Computed values

Q: What does r2SCAN+rVV10 give for the band of the bend of OH bonded to Hf and Si (mixed with the Si-O stretch of OH bonded to Si; bend of OH bonded to Si; the higher in wavenumber of 2 such; 2 modes per cell) at the reacting site before the step Hf-O-H* + SiH(NMe2)3 → Hf-O-SiH(NMe2)2* + HNMe2 (earlier: HfCl4 binds at O-H and loses Cl as HCl, then H2O replaces the grafted group's Cl with OH, releasing HCl (three times)) on α-cristobalite SiO2(101) with 4.9 single silanols per nm² (1.6 nm² cell) (remark: not checked against measurements)?
A: The infrared intensity (per cell, field normal to the surface) is 17 km/mol.